According to r2SCAN on r2SCAN+rVV10 geometries, reacted SiH3Cl (split into SiH2 (on N and Ta), H (on Ta) and Cl (on Ta)) on bare cubic TaN(100), distorted (coverage 0.65 per nm²) (remark: the thin slab distorts; the surface is metastable, as it has a lower form; other products may be lower) has a work function after adsorption of 4.02 eV.
At the r2SCAN on r2SCAN+rVV10 geometries level, intact adsorbed TiF4 on O-precovered Ru(0001) (0.25 ML, hcp sites, 2×2) (0.99 nm⁻² coverage) (remark: a bond of the surface opens) shows a work function after adsorption of 5.96 eV.
At the r2SCAN on r2SCAN+rVV10 geometries level, the adsorbed product of the step NH2* → NH* + H* (earlier: NH2 is adsorbed alone) on Al(111) (clean surface) (0.91 nm⁻² coverage) (remark: the product may have lower forms) shows a work function after adsorption of 4.00 eV.